Computed values

With optB88-vdW//r2SCAN+rVV10, we obtain for the reaction Mo(NtBu)2(NMe2)2 → Mo(NtBu)(NMe2)2* + NtBu* (Mo(NtBu)2(NMe2)2 = bis(tert-butylimido)bis(dimethylamido)molybdenum) at a full inhibitor layer of butanethiol (bound by BuSH → C4H9S* + ½ H2; 5.9 per nm²) on clean molybdenum (110) surface (1.54 nm² cell) (remark: not checked against measurements; a surface atom is drawn up, over an unknown barrier; the top may be a constrained point on the way into the layer) a TS energy relative to separated reactants of 7.91 eV and an increase in TS energy caused by the inhibitor, relative to the uninhibited surface, each at its best site of 12.13 eV.

Calculations on an O atom (of a hydroxyl; neighbours Ga at 1.84 Å (which has 4 O), In at 2.21 Å (6 O); H at 0.966 Å; 0.97 Å from the defect) at interstitial H (charge -1; as a hydroxyl; nearest metals Ga at 2.3 Å, In at 2.7 Å, In at 2.7 Å, Zn at 3.1 Å and In at 3.2 Å) in non-crystalline In–Ga–Zn oxide with [In]:[Ga]:[Zn] = 3:1:2 with r2SCAN ΔSCF (remark: a learned potential made the glass; metals trap two of the electrons, and in HSE06 such forms are almost never as stable as charge +1; includes a lasting rearrangement of the glass; without the cell's charged background, about 0.2 eV higher per unit of positive charge) yield an O 1s XPS binding energy shift vs. the mean over O atoms in the defect-free film of 1.28 eV.

Calculations on the dissociation step *Pt(CH₃)₂ → *Pt(CH₃) + *CH₃ on the (111) facet of Pt with harmonic transition-state theory on RPBE//rev-vdW-DF2 (remark: no saddle, as the path falls straight to the products) yield a log10 of the forward rate constant in s⁻¹ at 200 °C of 6.4, a log10 of the forward rate constant in s⁻¹ at 300 °C of 7.4, a log10 of the forward rate constant in s⁻¹ at 400 °C of 8.1 and a base-10 logarithm of the per-site reverse rate constant in s⁻¹ at 300 °C and unit coverages of 7.9.

Calculations on wurtzite-structure ZnO with 8.33% of its cation sites occupied by Mg (stress-free, one quasi-random Zn44Mg4O48 cell) with r2SCAN+rVV10 (remark: not checked against measurements) yield a kt² of 9.4 %.